{"compound": "Ge2TeSe", "space_group": "R3m", "method": "HSEsol", "formation energy [eV/atom]": -0.15}